Calculated properties

rhombohedral molybdenum(IV) sulfide, uniaxial [11-20] strain of +2.4% by DFT-LDA → computed smallest direct gap 1.649 eV
B1 sodium iodide by GGA-PBE → electron effective mass 0.29 m_e